Computed values

compound, functional, partial atomic charge (Hirshfeld) on Hf in product 1 [e], length of the newly formed Si–I bond in the second product [angstrom], MBO of the newly formed Si–I bond in product 2, Hirshfeld (stockholder) charge on the second product's Si atom [e]
"HfI4 + SiCl3 → HfI3 + SiCl3I (abstraction, gas phase)", ωB97X-D3(BJ), 0.37, 2.39, 1.24, 0.29